## the reaction Al(CH3)2Cl* → Al(CH3)2* + Cl* on Al-terminated D023-ZrAl3(110)
rev-vdW-DF2 results
aluminum-chlorine distance in the activated complex (bond being broken): 3.08 Å
transition-state imaginary-mode wavenumber with immobile slab atoms, sign dropped: 62 cm^-1
total net Bader charge of the adsorbed species in the TS geometry: -1.25 e
ZPE(TS) − ZPE(reactant state): -0.01 eV